First-principles data

h-boron nitride (P63/mmc, no. 194), substitutional Be on the B site next to a N-on-B antisite, at the measured lattice, charge 0, Cs symmetry, atom: the defect's N, with 3 N as neighbours by PBEsol → ω_E (stiffest axis, all other atoms clamped) 1116 cm-1
wurtzite GaN (P63mc), B on Ga's site next to In on Ga's site, charge +1, C1 symmetry, atom: the defect's B, with 3 N as neighbours by r2SCAN → ω_E (stiffest axis, all other atoms clamped) 838 cm-1, middle principal Einstein frequency of the atom with the rest of the lattice held fixed 782 cm-1, single-atom vibrational frequency in the softest direction with all other atoms frozen 602 cm-1
germanium, substitutional C impurity next to a substitutional P impurity, at the measured lattice, charge -1, C3v symmetry, atom: the defect's C, with 3 Ge as neighbours by r2SCAN → ω_E (stiffest axis, all other atoms clamped) 656 cm-1, middle principal Einstein frequency of the atom with the rest of the lattice held fixed 655 cm-1, single-atom vibrational frequency in the softest direction with all other atoms frozen 207 cm-1
HfO2 (Pca21), Si on Hf's site next to interstitial O, charge 0, C1 symmetry, atom: the defect's Si, with 6 O as neighbours by r2SCAN (remark: the structure may be metastable in r2SCAN) → ω_E (stiffest axis, all other atoms clamped) 602 cm-1, middle principal Einstein frequency of the atom with the rest of the lattice held fixed 456 cm-1, single-atom vibrational frequency in the softest direction with all other atoms frozen 401 cm-1